N on O's site near the interface of amorphous SiO2 on amorphous InGaZnO4, 1.3 Å into the amorphous InGaZnO4 from interface 1, at a site bonded to 1 Ga + 2 In by TASK (remark: one site in one model; a metastable level in HSE06; includes a wider rearrangement of the stack; not converged with the cell's size; the same calculation in HSE06 missed its lab check) -> transition level above valence band of amorphous InGaZnO4 (+3/+2) 1.26 eV
Zn/W co-doped tetragonal Hf$_{0.5}$Zr$_{0.5}$O$_{2}$ (P42/nmc) with 6.25% Zn and 6.25% W on the cation sites, 0 GPa, Hf$_{14}$Zr$_{14}$Zn$_{2}$W$_{2}$O$_{64}$ quasirandom supercell, single configuration by r2SCAN (remark: not checked against measurements; the tetragonal cell is distorted, and is tetragonal only on average; the cell is held, and may deform if free) -> mean optical permittivity 4.89
α-gallium nitride, beryllium-beryllium pair ($\mathrm{Be_{Ga}}$–$\mathrm{Be_{i}}$), charge +1, Cs symmetry, local vibrational mode: the 8th highest of 10, in a phonon gap by r2SCAN -> share of the mode's kinetic energy (on an N 1.68 Å from the defect's Be) 0.26, share of the mode's kinetic energy (on an N 1.77 Å from the defect's Be, the higher in share of 2 such) 0.19, share of the mode's kinetic energy (on an N 1.77 Å from the defect's Be, the lower in share of 2 such) 0.18, share of the mode's kinetic energy (on the defect's Be with the longer distance to its nearest N) 0.07, share of the mode's kinetic energy (on a Ga 2.31 Å from the defect's Be) 0.07, share of the mode's kinetic energy (on the defect's Be with the shorter distance to its nearest N) 0.06
SiH$_{3}$SiH(ads) → SiH$_{3}$(ads) + SiH(ads) on HfSi(210) (Si termination, cell axes b < c < a) by harmonic transition-state theory on r2SCAN+rVV10//rev-vdW-DF2 (remark: the same calculation in rev-vdW-DF2 missed its lab check on barriers) -> log10 of the backward rate constant in s⁻¹ (300 °C, per site at unit coverages) 8.2
Pt(111)-supported Fe6 cluster, most stable 3D or vertical isomer by r2SCAN+rVV10 (remark: includes a change of the slab's own moment) -> shortest Fe-Fe distance within the cluster 2.41 Å, shortest distance to a surface Pt atom 2.43 Å, net Bader charge on the cluster 2.67 e, net Hirshfeld spin moment on the cluster 20.5 μB, adhesion energy against the free cluster frozen in this shape (positive if bound) 15.79 eV
F_O in amorphous Ga-Zn oxide (Ga:Zn = 5:1), O site with bond lengths of 1.90, 1.92 Å (O–Ga) and 2.01, 2.12 Å (O–Zn) before defect formation, ε$_{F}$ at the CBM, μ = ½E(F$_{2}$) and ½E(O$_{2}$) by HSE06 (relaxed in HSE06) (remark: a learned potential made the glass; not checked against measurements; one site in one model; includes a lasting rearrangement of the glass) -> formation energy (charge +1) -0.36 eV
amorphous Ga-Zn oxide (Ga:Zn = 1:5), O atom (bonded to 1 Ga and 3 Zn; 3.21 Å from the defect) at an O vacancy (charge +2; the missing O was bonded to 1 Ga and 2 Zn; nearest metals Zn at 2.0 Å, Zn at 2.7 Å, Ga at 2.7 Å, Zn at 2.8 Å and Zn at 3.0 Å) by LAK on r2SCAN geometries (remark: such values missed their lab check; a learned potential made the glass; includes a lasting rearrangement of the glass) -> quadrupole coupling C_Q of ¹⁷O 3.68 MHz
regular O atom near the interface of HfO$_{2}$ on Si(001), 0.0 Å into the Si from interface 1, the upper (001) face of Si against HfO2, total charge +1, reaction: H in a bond of the channel → H on the interface's O by r2SCAN + transition-state theory with a kT/h prefactor (remark: one path at one site in one model; an end point may not be fully relaxed; not checked against measurements) -> log10 of the zero-point-corrected forward rate per second (at 125 °C) -7.7, log10 of the zero-point-corrected forward rate per second (at 400 °C) 1.0
4H-silicon carbide (P6$_{3}$mc), aluminum-fluorine pair ($\mathrm{Al_{Si}}$–$\mathrm{F_{i}}$), energetically preferred configuration in each charge state by HSE06 (remark: the pair may not be bound; not checked against measurements) -> lowest principal value of the elastic dipole (positive if it expands the crystal) (charge -2, Fermi level at the valence band top) 14.5 eV, middle principal value of the elastic dipole (positive if it expands the crystal) (charge -2, Fermi level at the valence band top) 15.3 eV, highest principal value of the elastic dipole (positive if it expands the crystal) (charge -2, Fermi level at the valence band top) 24.7 eV
dangling bond of O3≡Si• type near the Si(110)/SiO$_{2}$ interface, 4.3 Å into the amorphous SiO2 from interface 2, total charge 0, reaction: Si• + HCl → Si-Cl + H by HSE06 (remark: one path at one site in one model; not checked against measurements) -> reaction energy from separated reactants to separated products -0.12 eV
MFM capacitor at V = 0 (film: Pca21 Hf$_{0.5}$Zr$_{0.5}$O$_{2}$ (001), both electrodes: Mo (110)), 8 cation monolayers, chemically ordered alloy, epitaxially strained bcc Mo, ideal abrupt monodomain, nonpolar reference cubic fluorite, P up from the bottom to the top electrode, single interstitial H between cation planes 1 and 2 (from the bottom), one per 79 Å² of cell area, charge-neutral, planes counted from the interface P points away from (the bottom) by r2SCAN+rVV10 (remark: not checked against measurements) -> mean cation Bader charge in cation plane 1 2.42 e, mean cation Bader charge in cation plane 2 2.67 e, mean cation Bader charge in cation plane 3 2.67 e, mean cation Bader charge in cation plane 4 2.67 e, mean cation Bader charge in cation plane 5 2.67 e, mean cation Bader charge in cation plane 6 2.67 e
anatase TiO$_{2}$ supercell of 16 formula units containing 2 W substituted for Ti and 1 Ti vacancy, most stable configuration found, fully relaxed cell, C2 symmetry, ideal anatase axes with a ≤ b by LDA (remark: the same calculation in r2SCAN+rVV10 missed its lab check) -> soft-mode frequency along a 218 cm-1, soft-mode frequency along b 218 cm-1, soft-mode frequency along c 337 cm-1, soft-mode share of the ionic permittivity along a 0.08, soft-mode share of the ionic permittivity along b 0.08, soft-mode share of the ionic permittivity along c 0.50